Formula	Space group	System	Functional	Remark	Result
tetragonal Hg2CdZnS4	I-42m, No. 121	(102)-oriented surface, terminated by S over Hg2CdZnS2, from the bulk band edges	DFT-r2SCAN	-	ionization energy 5.93 eV
cubic Ru2HfSi	Fm-3m, No. 225	(111)-oriented surface, terminated by half a plane of Hf over Ru, from the bulk band edges	DFT-HSE06	-	ionization energy 2.86 eV
cubic CuNbF6	Fm-3m, No. 225	(100)-oriented surface, terminated by F over CuNbF4	DFT-r2SCAN	-	calculated gap at face 0.58 eV
wurtzite InSb	P63mc, No. 186	Sn replacing In, in the growth regime where the defect forms most readily	r²SCAN+rVV10 with HSE06 band edges	-	formation energy with Fermi level at valence band top (charge +1) -0.01 eV; formation energy with Fermi level at valence band top (charge 0) 0.36 eV
Co2TiGa	Fm-3m	(100) surface, ending in half a plane of Co over TiGa	DFT-r2SCAN	-	surface energy 2.83 J/m²
orthorhombic Sm(SeO3)Cl	Pnma, No. 62	F replacing O, Wyckoff 4c, x = 0.25, y = 0.25, z = 0.81	r²SCAN with HSE06 band edges	further charges may be stable	emission width at 300 K (electron capture at charge +1) 0.86 eV
2H-WSe2	-	Pt replacing W	r²SCAN+rVV10 with HSE06 band edges	-	unpaired electrons (charge +1) 1; unpaired electrons (charge -1) 1; unpaired electrons (charge -2) 0.00
Y3Ga5O12	Ia-3d	Si on Ga's site, site 24d at 0.38 0 0.25, in the growth that favours it most	r²SCAN with HSE06 band edges	-	formation energy with Fermi level at valence band top (charge +1) -3.90 eV; formation energy with Fermi level at valence band top (charge 0) 1.41 eV
tetragonal Cr3PdN	P-4m2, No. 115	dilute limit of Au doping	DFT-r2SCAN	it replaces Pd	heat of solution at saturation -0.14 eV; change of volume 2.6 Å³ per solute atom
monoclinic Ba4SrAu3	Cc, No. 9	(100)-oriented surface, terminated by Sr over Au	DFT-r2SCAN	-	work function 2.50 eV
xenotime YPO4	-	O vacancy	r²SCAN with HSE06 band edges	further charges may be stable	unpaired electrons (charge +2) 0.00; unpaired electrons (charge 0) 0.00; unpaired electrons (charge -1) 1
orthorhombic YPtSi	Pnma, No. 62	(100)-oriented surface, terminated by half a plane of Y over Si, Pt, Pt, Si and 2 Y	DFT-r2SCAN	-	surface energy 1.67 J/m²